Computed values

| Formula | Case | Theory | Remark | Al 2p3/2 BE shift from the substrate signal [eV] |
|---|---|---|---|---|
| bare, unpassivated (110) NiAl | surface Al atom (bonded to 6 Ni and 4 Al, and to O of the adsorbate; 0.1 Å above the adsorbate-free surface's top heavy atom; one of 2 alike) beside intact adsorbed HCHO, coverage = 1.08/nm2 | RPBE ΔSCF on r2SCAN+rVV10 geometries | its lab check passed, but had no case like this | 0.39 |